Computed values

r2SCAN+rVV10 gives TaBr5 in #12 a calculated direct gap E_g^dir of 2.25 eV and a calculated electronic band gap E_g with SOC included of 2.11 eV.

r2SCAN gives Am2ReO5 in #87 an electron eff. mass (ab plane) of 6.0 m_0 and an electron m* (∥ c) of 0.57 m_0.